Simulation summary

| compound | system | functional | remark | result |
|---|---|---|---|---|
| amorphous Ga-Zn oxide (Ga:Zn = 5:1) | O atom (bonded to 3 Ga; 3.70 Å from the defect) at interstitial H (charge +1; as a hydroxyl; nearest metals Ga at 2.3 Å, Ga at 2.5 Å, Zn at 2.6 Å, Ga at 2.6 Å and Zn at 3.1 Å) | HSE06 on r2SCAN geometries | such values missed their lab check; a learned potential made the glass | quadrupole coupling C_Q of ¹⁷O 5.88 MHz |
| amorphous InGaZnO_x (In/Ga/Zn molar ratio 10/1/1) | O atom (bonded to 3 In; 3.47 Å from the defect) at an O vacancy with one H 2.5 Å away (charge -1; as H on metal; the missing O was bonded to 2 In and 1 Ga; the metals nearest to the vacant site are In at 1.4 Å, Ga at 1.6 Å, In at 2.2 Å, In at 3.2 Å and In at 3.5 Å) | r²SCAN | such values missed their lab check; a learned potential made the glass; metals trap two of the electrons, and in HSE06 such forms are almost never as stable as charge +1 | quadrupole coupling C_Q of ¹⁷O 4.59 MHz; field-gradient asymmetry η 0.80 |
| amorphous InGaZnO_x (In/Ga/Zn molar ratio 3/2/1) | O atom (bonded to 1 In, 1 Ga and 1 Zn; 3.20 Å from the defect) at interstitial H (charge +1; as a hydroxyl; nearest metals Ga at 2.3 Å, Zn at 2.5 Å, Ga at 2.7 Å, In at 2.7 Å and Ga at 3.0 Å) | LAK on r2SCAN geometries | such values missed their lab check; a learned potential made the glass | quadrupole coupling C_Q of ¹⁷O 4.57 MHz |
| amorphous In-Ga oxide (In:Ga = 2:1) | O atom (bonded to 3 In; 3.74 Å from the defect) at interstitial H (charge +1; as a hydroxyl; nearest metals In at 2.3 Å, Ga at 2.4 Å, Ga at 2.7 Å, In at 3.0 Å and In at 3.2 Å) | LAK on r2SCAN geometries | such values missed their lab check; a learned potential made the glass | quadrupole coupling C_Q of ¹⁷O 4.50 MHz |
| amorphous InGaZnO4 of low density (4.75 g/cm³) | O atom (bonded to 2 In, 1 Ga and 1 Zn; to 1 In, 1 Ga and 1 Zn without the defect; 3.09 Å from the defect) at an O vacancy (charge 0; the missing O was bonded to 2 In and 1 Ga; nearest metals Ga at 1.4 Å, In at 2.0 Å, In at 2.0 Å, Ga at 3.1 Å and Zn at 3.1 Å) | LAK on r2SCAN geometries | such values missed their lab check; a learned potential made the glass | quadrupole coupling C_Q of ¹⁷O -2.93 MHz |
| amorphous In-Ga mixed oxide with a molar In-to-Ga ratio of 3:1 | O atom (bonded to 4 In at 2.07 to 2.38 Å), non-defective cell, melt-quench realization 7 | r2SCAN with semicore states | such values missed their lab check; a learned potential made the glass | quadrupole coupling C_Q of ¹⁷O -3.87 MHz |
| amorphous In-Zn mixed oxide with a molar In-to-Zn ratio of 2:1 | O atom (bonded to 4 In at 2.05 to 2.34 Å), non-defective cell, melt-quench realization 8 | LAK on r2SCAN geometries | such values missed their lab check; a learned potential made the glass; the sign means little, as η is near 1 | quadrupole coupling C_Q of ¹⁷O 1.38 MHz |
| amorphous In-Ga-Zn oxide (In:Ga:Zn = 2:1:3) | O atom (bonded to 2 In and 2 Zn; 3.31 Å from the defect) at an O vacancy (charge 0; the missing O was bonded to 3 In and 1 Zn; nearest metals In at 1.9 Å, Zn at 2.3 Å, In at 2.4 Å, In at 2.5 Å and Zn at 2.8 Å) | LAK on r2SCAN geometries | such values missed their lab check; a learned potential made the glass; it may ionize in a larger cell | quadrupole coupling C_Q of ¹⁷O -2.26 MHz |
| amorphous In-Zn mixed oxide with a molar In-to-Zn ratio of 5:1 | O atom (bonded to 3 In at 2.10 to 2.12 Å), non-defective cell, melt-quench realization 6 | r2SCAN with semicore states | such values missed their lab check; a learned potential made the glass | quadrupole coupling C_Q of ¹⁷O 4.85 MHz |
| amorphous In-Ga mixed oxide with a molar In-to-Ga ratio of 1:5 | O atom (bonded to 1 In and 2 Ga; 3.64 Å from the defect) at interstitial H (charge -1; as H on metal; nearest metals Ga at 1.6 Å, Ga at 2.9 Å, In at 3.4 Å, In at 3.4 Å and Ga at 3.5 Å) | LAK on r2SCAN geometries | such values missed their lab check; a learned potential made the glass; usually not the lowest form at this charge | quadrupole coupling C_Q of ¹⁷O 5.06 MHz |
| amorphous In-Zn mixed oxide with a molar In-to-Zn ratio of 1:3 | O atom (bonded to 3 Zn at 1.87 to 1.90 Å), non-defective cell, melt-quench realization 6 | r2SCAN with semicore states | such values missed their lab check; a learned potential made the glass | quadrupole coupling C_Q of ¹⁷O 4.19 MHz |
| amorphous Ga-Zn mixed oxide with a molar Ga-to-Zn ratio of 1:2 | O atom (bonded to 1 Ga and 2 Zn; 4.00 Å from the defect) at interstitial H (charge -1; as H on metal; nearest metals Zn at 1.6 Å, Zn at 1.7 Å, Zn at 2.0 Å, Zn at 2.7 Å and Zn at 3.4 Å) | r²SCAN | such values missed their lab check; a learned potential made the glass; usually not the lowest form at this charge | quadrupole coupling C_Q of ¹⁷O 4.51 MHz; field-gradient asymmetry η 0.77 |